DFT results

V2WCr6 [R-3, rhombohedral] | r2SCAN | nearest neighbours (V–Cr): 2.56 Å | nearest neighbours (V–W): 2.57 Å